Calculated properties

S at the interface of a Σ13 (431)[-111] symmetric tilt bicrystal of fcc Cu (substituting for Cu, 1.02 solute atoms per nm²) was studied in r2SCAN meta-GGA, where its shortest S-Cu distance equals 2.25 Å, its Bader charge of the S solute equals -0.79 e and its expansion normal to the boundary, relative to the clean one equals 0.02 Å.